Computed values

Formula, Space group, System, Theory, Remark, Result
BiCd2O2(AsO4), Cmc21, -, DD-r2SCANH with spin-orbit coupling, -, calculated band gap 4.65 eV
intermetallic Zr₂Co₂In, "P4/mbm, tetragonal", -, revTPSS, -, ρ 8.36 g/cm3; N(E_F) 0.89 per eV per atom
NdScSi (neodymium scandium silicide), "I4/mmm, tetragonal", -, r2SCAN, -, modulus of rigidity 49 GPa; Young's modulus (Y) 120 GPa
Sc₃Se₃S, "I4₁32, cubic", -, r2SCAN+rVV10, -, bulk modulus 67 GPa
Y2MgGa2, P4/mbm, (211) surface, PBEsol, -, E_vac − E_F 3.64 eV
BN, "F4̄3m, cubic", -, DD-r2SCANH, -, excess of the smallest direct bandgap over the fundamental bandgap at the DD-r2SCANH level 4.89 eV
CaCoC (calcium cobalt carbide), "P2₁/c, monoclinic", -, the RPA on formation and cohesion (on r2SCAN's orbitals), -, RPA cohesive energy 4.36 eV per atom
RbSb₂Se₄, "P1̄, triclinic", (101̄) face, r2SCAN+rVV10, -, IP 4.19 eV
Ba₂Cu(AsO₄)₂, "C2/m, monoclinic", -, r2SCAN, -, V/N 17.3 Å^3/atom
LiCuZrTe3, Pnma, -, B3LYP, -, calculated min. direct gap 1.10 eV; calculated band gap including spin-orbit coupling 0.96 eV; ρ 5.12 g/cm3; formation energy with respect to competing phases 29 meV atom⁻¹
zinc-blende MgSe, -, -, ensemble Monte Carlo (on r2SCAN's valleys corrected by HSE06), -, "v_drift (electrons, F = 100 kV/cm) 1.73 10⁷ cm/s"
spinel MgRh₂O₄, -, (100) face, r2SCAN, may be polar, E_surf 1.93 J/m^2